DFT results

formula & method & shortest bond from adsorbate C to surface Ir [Å] & longest C-C bond length within the adsorbate [Å] & C-O bond length within the adsorbate [Å] \\
\hline
CCHCH2CHCCCH2CO adsorbed on Ir(111) & rev-vdW-DF2 & 1.98 & 1.54 & 1.21 \\